PBEsol ΔSCF on r2SCAN+rVV10 geometries run on α-cristobalite SiO2(101) with 4.9 single silanols per nm², surface O atom (bonded to H, and to Xe of the adsorbate; accepting an H bond from O, donating an H bond to O; 1.4 Å above the adsorbate-free surface's top heavy atom) beside reacted XeF2 (split into FHOXe (with OH from the slab, with no bond to the surface) and F (on Si)), coverage 0.61 per nm² (remark: its lab check passed, but had no case like this; other products may be lower) finished: O 1s core-electron binding energy (CEBE) from the adsorbate-free substrate's vacuum level on a scale anchored to one measured line = 537.61 eV, O 1s binding energy shift relative to the substrate peak = -0.33 eV